Computed values

r2SCAN, without spin-orbit coupling, over all directions predicts that HgAg2GeSeS3 (No. 8) has an electron band mass of 0.12 m₀.

r2SCAN predicts that the WGe2(102) surface (No. 62) has an E_vac − EF of 4.50 eV.

r2SCAN gives PdNa2C2 (No. 164) a κ_lat along the a axis at 300 K from the phonon Boltzmann equation in r2SCAN of 1.97 W/m-K, a lattice thermal cond. κ_latt ∥ b (T = 300 K, r2SCAN, Boltzmann eq.) of 1.97 W/m-K, a c-axis κ_lat at 300 K from first-principles Boltzmann transport (r²SCAN) of 13.18 W/m-K, a Λ at κ_cum/κL = 0.5 (r2SCAN phonon BTE, 300 K) of 20.4 nm, a directionally averaged lattice thermal conductivity κl at 300 K for a monoisotopic composition (Peierls–Boltzmann equation, r2SCAN) of 5.77 W/m-K and a four-phonon scattering fraction for heat-carrying modes at 300 K from the Boltzmann transport equation with r2SCAN of 20.8 %.

r2SCAN+U gives yavapaiite-type BaGeP2O8 a crystallographic density Dx of 4.24 g/cm3 and a decomposition energy (negative if stable) of -39 meV/atom.

r2SCAN, intrinsic part, bands filled at 300 K gives NbAs (No. 109) an unconventional spin Hall conductivity (r²SCAN, spin polarisation along the spin flow) of 30 ħ/e S/cm and an intrinsic spin Hall conductivity calculated with r²SCAN of -154 ħ/e S/cm.

r2SCAN, for the best-conducting or the mean polarisation predicts that Ruddlesden–Popper Ru2Sr3O7 (No. 139) has a lowest plasmon resonance energy (max-conductivity or avg. polarization) of 1.48 eV.

r2SCAN+rVV10, from the Fermi surface gives InBa (No. 63) a direction-averaged plasma frequency of 0.39 eV.

r2SCAN predicts that Ag4MgSc3 (No. 229) has a crystallographic density Dx of 6.28 g/cm3, a decomposition energy (negative if stable) of 37 meV/atom, an atomization energy per atom of 3.38 eV per atom and a DOS at EF of 0.74 per eV per atom.

Measurements on CoAl (Pm-3m) find a density of 6.14 g/cm³ (B2, from lattice parameters). PBEsol gives B2 CoAl (Pm-3m) a crystallographic density Dx of 6.34 g/cm3, a decomposition energy (negative if stable) of -108 meV/atom and a DOS at EF of 0.35 per eV per atom.

r2SCAN predicts that GaIr2CaSi (No. 107) has a magnetization M of 0.00 Bohr magnetons per atom.

r2SCAN predicts that Al2Cu4Y (No. 139) has a shear modulus G of 59 GPa and a tensile modulus of 153 GPa.

r2SCAN gives double perovskite ScBa2SbO6 a κ_lat along the a axis at 300 K from the phonon Boltzmann equation in r2SCAN of 8.98 W/m-K, a lattice thermal cond. κ_latt ∥ b (T = 300 K, r2SCAN, Boltzmann eq.) of 8.98 W/m-K, a c-axis κ_lat at 300 K from first-principles Boltzmann transport (r²SCAN) of 8.98 W/m-K, a Λ at κ_cum/κL = 0.5 (r2SCAN phonon BTE, 300 K) of 63.3 nm, a directionally averaged lattice thermal conductivity κl at 300 K for a monoisotopic composition (Peierls–Boltzmann equation, r2SCAN) of 9.02 W/m-K and a four-phonon scattering fraction for heat-carrying modes at 300 K from the Boltzmann transport equation with r2SCAN of 6.4 %.